Compound, System, Method, P 2p3/2 core-level shift with respect to P bound to 3 H atoms in gaseous PH3 [eV]
gaseous trimethylphosphine (PMe3), "P atom (bonded to 3 C), single molecule in vacuum", all-electron r2SCAN ΔSCF on r2SCAN+rVV10 geometries, -1.22